Computed values

Task: estimate the HSE06 hybrid DFT result for a Si vacancy near the interface of SiO2 on 4H-SiC(11-20) (6.8 Å into the 4H-SiC from interface 1, at a site bonded to 4 C) (remark: one site in one model).
Answer: net spin magnetic moment in charge state -3 1 μ_B, smallest C-C interatomic distance across the vacant site (charge state -3) 3.30 Å and maximum Hirshfeld spin moment on a single atom (C), charge state -3 0.56 μ_B

Task: estimate the HSE06 hybrid DFT result for a Si dangling bond (backed by three O) with Sb in place of the Si near the interface of SiO2 on Si0.5Ge0.5(001) strained to Si (at a depth of 3.2 Å in amorphous SiO2 from interface 2) (remark: one site in one model).
Answer: net spin magnetic moment in charge state 0 0.00 μ_B, shortest bond distance from the Sb atom, to a neighbouring O, charge state 0 1.928 Å and atomic charge of Sb in the intrinsic atomic orbital basis, charge state 0 1.58 e

Task: estimate the HSE06 on r2SCAN geometries result for an O atom (bonded to 2 In and 1 Ga; 2.72 Å from the defect) at an O vacancy holding two H (charge +2; as one H on metal and a hydroxyl; the missing O was bonded to 2 In and 2 Ga; nearest metals Ga at 1.8 Å, Ga at 1.9 Å, In at 2.7 Å, In at 3.2 Å and Ga at 3.5 Å) in amorphous InGaO_x (In/Ga = 2/1) (remark: such values missed their lab check; a learned potential made the glass; includes a lasting rearrangement of the glass).
Answer: ¹⁷O quadrupolar coupling constant C_Q 5.50 MHz

Task: estimate the HSE06 on r2SCAN geometries result for β-Ga2O3 (C2/m) with substitutional Re_Ga at a concentration of 3.2×10²¹ cm⁻³ (8.33% of Ga sites) (neutral dopants periodically arranged on sites with 6-fold oxygen coordination, undoped lattice constants from r2SCAN, SOC omitted) (remark: not checked against measurements).
Answer: calculated mean energy of the in-gap dopant band (minority spin, VBM = 0) 4.04 eV, calculated E_bottom(in-gap impurity band, minority spin) − E_VBM 3.84 eV, calculated highest energy of the dopant-induced gap band in the minority spin channel with respect to the VBM 4.15 eV, degree of filling of the minority-spin dopant band in the forbidden gap 100 %, in-gap IB weight on Re (minority spin, ↓) 83 % and combined contribution of the sites adjacent to the Re dopant to the spin-minority defect band in the gap 7 %

Q: What does BEEF-vdW on rev-vdW-DF2 geometries give for an ordered monolayer of the sulfonic acid C8H18O3S (R-SO3H → RSO3* + H*, R = octyl, H* on a surface anion) on bare (110)-oriented RuO2 surface (packing density 3.4 molecules/nm², 2 per supercell) (remark: not checked against measurements; r2SCAN+rVV10's magnetism here may be an artefact)?
A: The work function Φ of the uncoated substrate is 5.79 eV.

Q: What does HSE06 hybrid DFT give for Mg on Al's site in GaAlSb2 (space group P-4m2) (an ordered alloy, with the pure elements as reservoirs) (remark: not checked against measurements)?
A: The defect formation energy with EF halfway between the VBM and CBM is 0.19 eV, the most stable charge state with the Fermi level at midgap is -1 e and the ΔEf(q = -1) with the Fermi energy at the VBM is 0.74 eV.

Q: What does r2SCAN molecular dynamics give for one impact of a neutral 15 eV Ar atom on chlorinated monoclinic HfO2(-111) with 2.3 terminal and 6.9 bridging Cl per nm² (incident along the normal, aimed at a point 0.1 Å from the highest Hf atom, on a line that passes 0.10 Å from Hf at the top and 1.27 Å from O 1.5 Å below the top, slab at 0 K, depths below the host's highest atom, negative above it) (remark: one trajectory, not a mean)?
A: The depth z of the projectile 54.8 fs into the simulation is -1.93 Å, the depth z of the projectile 68.4 fs into the simulation is -2.50 Å, the depth z of the projectile 81.9 fs into the simulation is -3.13 Å, the depth z of the projectile 95.1 fs into the simulation is -3.75 Å, the depth z of the projectile 108.2 fs into the simulation is -4.38 Å and the depth z of the projectile 121.3 fs into the simulation is -5.01 Å.

Task: estimate the HSE06//r2SCAN+rVV10 result for the reaction N(surface) + 3 HF(g) → 3 F(surface) + NH3(g) on (10-10) surface of GaN, capped with one F per top-layer Ga and one H per top-layer N, after removal of 2.0 N per nm² with 3 F put in place of each (lateral cell area of 0.99 nm²) (remark: not checked against measurements; a rebuilt layer, which a real surface needn't reach).
Answer: average reaction energy from zero to this coverage -0.99 eV and mean energy change of the reaction on going from 1.0 nm⁻² to this coverage -1.43 eV